We ran r²SCAN+rVV10 on Pb on Te's site in free-standing monolayer 2H-MoTe2 (remark: not checked against measurements) and found that its neutral-defect formation energy vs. fcc Pb and solid Te is 2.04 eV.
We ran LAK on r²SCAN geometries on an O atom (bonded to 3 Ga; to 1 In and 3 Ga without the defect; 2.57 Å from the defect) at interstitial H (charge -1; as H on metal; nearest metals Ga at 1.6 Å, In at 2.1 Å, Ga at 2.8 Å, Ga at 2.8 Å and Ga at 2.8 Å) in a-In-Ga-O (cation ratio In:Ga = 1:2) (remark: such values missed their lab check; a learned potential made the glass; usually not the lowest form at this charge) and found that its nuclear quadrupole coupling constant C_Q of ¹⁷O is 3.81 MHz.
We ran LAK with a full core hole on r²SCAN geometries on an O atom (neighbours Ga at 1.87 Å (which has 4 O), Ga at 1.89 Å (4 O), Ga at 1.91 Å (4 O)) in amorphous Ga-Zn oxide (Ga:Zn = 5:1) (defect-free, quenched sample 6, 1 eV broadening, energy scale calibrated to ZnO's measured peak) (remark: not checked against measurements; a learned potential made the glass) and found that its O K-edge σ<sub>abs</sub> at peak 1 of 3 is 1.41 Mb, its σ<sub>abs</sub> at O K-edge peak 2 of 3 is 1.00 Mb and its maximum cross-section of the 3rd of 3 peaks in the O K-edge absorption spectrum is 0.47 Mb.
We ran optB88-vdW//rev-vdW-DF2 on NH<sub>3</sub>* on CH<sub>2</sub>CHCHCH<sub>2</sub>-precovered Mo(110), 1.8 CH<sub>2</sub>CHCHCH<sub>2</sub> nm⁻² (slab cell with a surface area of 1.12 nm²) (remark: the same calculation in rev-vdW-DF2 missed its lab check on clean surfaces; the layer has a lower arrangement that the search missed) and found that its E<sub>ads</sub> (negative if bound) is -0.95 eV and its change in adsorbate binding energy from the clean surface (positive = weakened, negative = strengthened) is 0.16 eV.
When a gain peak (mostly the C-H stretch of CH3 bonded to N) in the infrared difference spectrum (after less before, reacting groups only, field normal to the surface, 20 cm-1 line width) of the step SiMe3(NMe2) → SiMe3* + NMe2* on bare copper (100) substrate (1.0 nm² per periodic cell) is calculated with r²SCAN+rVV10 (remark: not checked against measurements; the product may have lower forms), the per-cell gain in infrared absorption intensity, given as that of one equally tall line is 56 km/mol.
When BAs [F-43m] (compressive loading in the [100] direction, uniaxial stress state) is calculated with r2SCAN meta-GGA, the compressive Cauchy stress at a compressive strain of 0.8% is 2.10 GPa, the compressive Cauchy stress at a compressive strain of 2% is 5.24 GPa, the compressive Cauchy stress at a compressive strain of 4% is 10.4 GPa, the compressive Cauchy stress at a compressive strain of 6% is 15.3 GPa, the compressive Cauchy stress at a compressive strain of 8% is 19.9 GPa and the compressive Cauchy stress at a compressive strain of 10% is 23.8 GPa.
We ran r²SCAN+rVV10 on the band of the rock of CH3 bonded to C (the 3rd highest in wavenumber of 3 such; 4 modes per cell) at the reacting site before the step ZnEt* → Zn* + Et* (earlier: ZnEt2 dissociates at its bond to Et) on bare iridium (111) substrate (1.0 nm² per periodic cell) (remark: such values missed their lab check in r2SCAN+rVV10; noisy force constants) and found that its min. harmonic freq. in the band is 906 cm^-1 and its harmonic vibrational frequency of the band's highest mode is 947 cm^-1.
We ran r2SCAN meta-GGA on the 84 O atoms in non-crystalline In–Ga–Zn oxide with [In]:[Ga]:[Zn] = 1:1:4 (defect-free, melt-quenched sample 5) (remark: not checked against measurements; a learned potential made the glass) and found that its mean O 1s core-level binding-energy shift in the initial-state approximation for the 3 sites coordinated by 1 In and 2 Zn, referenced to the mean of all O sites is -0.14 eV, its mean O 1s core-level binding-energy shift in the initial-state approximation for the 18 sites coordinated by 1 In and 3 Zn, referenced to the mean of all O sites is 0.00 eV and its average initial-state chemical shift in O 1s binding energy for the 9 sites that are 4-fold coordinated by zinc, referenced to the mean over all oxygen sites is -0.09 eV.